Computed values

When Bi2CCa2Sc2 in I4/mmm, #139 is calculated with r²SCAN, the interband ε2 (3 eV) is 12 and the interband ε2 (5 eV) is 8.2.

We ran r2SCAN+U+rVV10 on CsLiMnCl4 in P21/m and found that its mean spins with what they induce (Mn) is 5 μB.

We ran r2SCAN shifted to the HSE06 gap on elpasolite F6K2NaSc and found that its onset of direct absorption at 10 per μm is 9.43 eV, its direct absorption at 589 nm is 0.00 per μm and its efficiency of an ideal solar cell 0.5 μm thick by direct absorption is 0.0 %.

We ran r²SCAN on Hf3NiZn2Al3 intermetallic in P-62m, #189 and found that its electrons per atom (filled shells, Hf 5d) is 3.3, its band centre from the Fermi level (filled shells, Hf 5d) is -2.42 eV, its electrons per atom (filled shells, Ni 3d) is 8.8, its band centre from the Fermi level (filled shells, Ni 3d) is -2.79 eV, its electrons per atom (filled shells, Zn 3d) is 9.9 and its band centre from the Fermi level (filled shells, Zn 3d) is -7.84 eV.

We ran r2SCAN+rVV10 on barium yttrium scandium sulfide (Ba2YScS5) in Cmc2_1, #36 and found that its nearest neighbours (Sc–S) is 2.41 Å, its nearest neighbours (Y–S) is 2.74 Å and its nearest neighbours (Ba–S) is 3.04 Å.

We ran r²SCAN on BaBiMgF7 in P21/c and found that its electron density of states mass is 4.5 m_e, its effective density of conduction states at 300 K is 2.4e+20 per cm³, its distance to the next conduction band is 0.00 eV, its hole mass is 5.7 m_e, its hole density of states mass is 4.8 m_e and its effective density of valence states at 300 K is 2.7e+20 per cm³.

We ran r2SCAN+rVV10 shifted to the HSE06 gap on Rb4CePu3S8 in R-3m and found that its refractive index at 589 nm (across c) is 2.35 and its refractive index at 589 nm (along c) is 2.04.

We ran r2SCAN+U on SrMgCoF6 in P-31c and found that its shear modulus is 29.5 GPa, its Young's modulus is 78.1 GPa, its Poisson ratio is 0.33, its density is 3.76 g/cm³, its hydrostatic bulk modulus is 73.3 GPa and its universal anisotropy index is 1.1.

We ran r²SCAN on As2Ni7Sb2Zn in I4/mmm, #139 and found that its width of hyperbolic range is 0.00 eV and its mean interband ε2 from 800 to 2500 nm is 54.

We ran r2SCAN + SOC on As2Mg2O8Ra in R-3, #148 and found that its valence spin splitting is 0.00 meV, its valence spin splitting coefficient α is 0.00 eV Å, its conduction spin splitting is 0.00 meV and its conduction spin splitting coefficient α is 0.00 eV Å.

When WFe2Ni6 intermetallic in C2/m, #12 is calculated with r²SCAN, the energy of formation is 0.04 eV/atom.

We ran r²SCAN on zirconium ruthenium arsenide (ZrRuAs) in Pnma, #62 and found that its plasma frequency is 2.84 eV, its rms Fermi velocity is 2.84 ×10⁵ m/s, its resistivity times mean free path is 18.4 ×10⁻¹⁶ Ω m², its lowest plasma frequency is 2.46 eV, its highest plasma frequency is 3.31 eV and its resistivity times mean free path along best axis is 14.6 ×10⁻¹⁶ Ω m².

When GaGeN2V4 in P-6m2, #187 is calculated with r²SCAN, the mean Bader charge (V) is 1.25 e, the mean Bader charge (Ga) is -0.70 e, the mean Bader charge (Ge) is -0.81 e and the mean Bader charge (N) is -1.75 e.

When Ba2YBi2 in Ibam is calculated with r2SCAN+rVV10, the electrons per atom (filled shells, Ba 5p) is 6.0, the band centre from the Fermi level (filled shells, Ba 5p) is -14.83 eV, the electrons per atom (filled shells, Y 4d) is 2.1, the electrons per atom (filled shells, Bi 6s) is 1.7, the band centre from the Fermi level (filled shells, Bi 6s) is -10.95 eV and the electrons per atom (filled shells, Bi 6p) is 4.5.

We ran r²SCAN on C4H7LiO2 in P2_1/c, #14 and found that its r2SCAN gap without the coupling is 5.64 eV.

We ran r2SCAN+U on Mn3Fe2Ge3O12 in Ia-3d and found that its mean Bader basin volume (Mn) is 10.2 Å³, its mean Bader basin volume (Fe) is 7.4 Å³, its mean Bader basin volume (Ge) is 7.8 Å³ and its mean Bader basin volume (O) is 12.7 Å³.

When CoRhIr intermetallic in P3m1, #156 is calculated with r²SCAN, the states at the Fermi level is 1.19 per eV per atom.

We ran r²SCAN on CrMnPt14 intermetallic in P4/mmm, #123 and found that its states at the Fermi level per eV per atom of its element (Cr 3d) is 1.43, its states at the Fermi level per eV per atom of its element (Mn 3d) is 0.21 and its states at the Fermi level per eV per atom of its element (Pt 5d) is 1.19.

We ran r2SCAN shifted to the HSE06 gap on BaIrO6Sb in P312, #149 and found that its computed onset above band gap is 0.12 eV, its onset of direct absorption at 10 per μm is 1.77 eV and its efficiency of an ideal solar cell 0.5 μm thick by direct absorption is 23.0 %.

We ran r2SCAN+rVV10 on In7SnBi5 intermetallic in Cm, #8 and found that its resistivity times mean free path along worst axis is 28.6 ×10⁻¹⁶ Ω m².

When ZrTiRu intermetallic in Cmcm, #63 is calculated with r²SCAN, the absorption of a small sphere in water (400 to 700 nm) is 11 μm²/μm³ and the absorption of a small sphere in water (700 to 1350 nm) is 3.6 μm²/μm³.

We ran r²SCAN on scandium osmium aluminum silicide (Sc3OsAl3Si2) in P-62m, #189 and found that its electrons per atom (filled shells, Sc 3d) is 1.9, its band centre from the Fermi level (filled shells, Sc 3d) is -2.18 eV, its electrons per atom (filled shells, Os 5d) is 7.3, its band centre from the Fermi level (filled shells, Os 5d) is -2.26 eV, its electrons per atom (filled shells, Al 3p) is 2.3 and its band centre from the Fermi level (filled shells, Al 3p) is -3.74 eV.

We ran r²SCAN on lanthanum nickel tin arsenide (La2Ni4SnAs3) in P-4m2, #115 and found that its mean Bader basin volume (La) is 20.8 Å³, its mean Bader basin volume (Ni) is 14.0 Å³, its mean Bader basin volume (Sn) is 19.9 Å³ and its mean Bader basin volume (As) is 20.1 Å³.

When lithium europium hydride (LiEu2H4) in I4/mmm, #139 is calculated with r²SCAN, the computed band gap is 0.00 eV.

We ran r2SCAN+rVV10 on rubidium neodymium terbium selenide (Rb3NdTb2Se6) in C2/m, #12 (remark: 4f levels left out) and found that its energy above hull is 2 meV/atom and its density is 5.34 g/cm³.

When LaMg2Au2Sn2 intermetallic in R-3m, #166 is calculated with r²SCAN, the states at the Fermi level per eV per atom of its element (La 5d) is 0.68, the states at the Fermi level per eV per atom of its element (La 4f) is 0.11, the states at the Fermi level per eV per atom of its element (Au 5d) is 0.046, the states at the Fermi level per eV per atom of its element (Sn 5s) is 0.020 and the states at the Fermi level per eV per atom of its element (Sn 5p) is 0.30.

We ran r²SCAN on Ta2GeB in P63/mmc and found that its mean Bader basin volume (Ta) is 13.6 Å³, its mean Bader basin volume (Ge) is 19.4 Å³ and its mean Bader basin volume (B) is 12.2 Å³.

When lutetium nickel germanide (LuNiGe) in Pnma, #62 is calculated with r²SCAN, the resistivity times mean free path along worst axis is 25.4 ×10⁻¹⁶ Ω m².

When Cr2Fe3MgO24P6V in P1, #1 is calculated with r2SCAN+U, the volume is 12.1 Å³/atom.

When LaPd2Zn10 intermetallic in Fmmm, #69 is calculated with r²SCAN, the electrons per atom (filled shells, Zn 3d) is 10 and the band centre from the Fermi level (filled shells, Zn 3d) is -7.49 eV.

We ran r²SCAN on Mn2Pd3Pt4 intermetallic in C2/m, #12 and found that its energy of formation is -0.40 eV/atom.

We ran r2SCAN+U+rVV10 on potassium lead titanium bromide (KPb2TiBr8) in P-1, #2 and found that its electron density of states mass is 2.5 m_e, its effective density of conduction states at 300 K is 9.7e+19 per cm³, its distance to the next conduction band of its spin is 0.04 eV, its distance to the conduction bottom of the other spin is 0.49 eV, its hole mass is 7.1 m_e and its hole density of states mass is 5.8 m_e.